When a neutral Si vacancy in SiO2 (Ima2) (36-atom cell, Si-rich) is calculated with r2SCAN+D3(BJ) (remark: doubtful: it includes the strain energy of another functional's geometry), the E_form is 16.93 eV. We ran r2SCAN meta-GGA on a neutral titanium monovacancy (site 3 of 4) in Al11NiTi4 (P4mm) (32-atom cell, from the pure elements) (remark: doubtful: it includes the strain energy of another functional's geometry) and found that its E_form is 1.61 eV. When a neutral cesium monovacancy in cesium tetrafluoridobromate(III) (Immm) (24-atom cell, from the pure elements) is calculated with SevenNet-l3i5 (machine-learned potential), the E_form is 4.89 eV. We ran PBE+D3(BJ) on a neutral tantalum monovacancy in PtTaS2Se2 (P-3m1) (24-atom cell, from the pure elements) and found that its E_form is 3.37 eV. We ran DFT (PBEsol) on a neutral nitrogen monovacancy (site 1 of 7) in ZrHf7CN7 (P1) (32-atom cell, from the pure elements) (remark: doubtful) and found that its E_form is 3.31 eV. When a neutral aluminum monovacancy in AlIn2N3 (Cmc21) (24-atom cell, from the pure elements) is calculated with PET-OMat-S (machine-learned potential), the E_form is 8.63 eV. We ran DFT (PBE) on neutral antisite arsenic on the gallium sublattice (site 3 of 3) in AlGa5As6 (R3) (48-atom cell, from the pure elements) and found that its E_form is 1.85 eV. We ran DFT (PBEsol) on a neutral lead monovacancy in Pb3SnSe4 (Pm-3m) (32-atom cell, from the pure elements) and found that its E_form is 2.04 eV. We ran PW91 on a neutral tin monovacancy in ordered Sn0.25Si0.25Ge0.5 (R3m) (28-atom cell, from the pure elements) (remark: doubtful: it includes the strain energy of another functional's geometry) and found that its E_form is 1.83 eV. When a neutral oxygen monovacancy (4-fold site) in ordered Sn0.5Si0.5O2 (Cmmm) (24-atom cell, from the pure elements) is calculated with MACE-MPA-0 (machine-learned potential) (remark: doubtful: a label or description may not fit the structure that was computed), the E_form is 3.63 eV. We ran r2SCAN+SOC on neutral antisite platinum on the tungsten sublattice in MoPt2-type Pt2W (27-atom cell, Pt-rich) (remark: doubtful: it includes the strain energy of another functional's geometry) and found that its E_form is 0.02 eV. When neutral antisite arsenic on the aluminum sublattice in AlBAs2 (R3m) (28-atom cell, from the pure elements) is calculated with DFT-LDA, the E_form is 2.07 eV.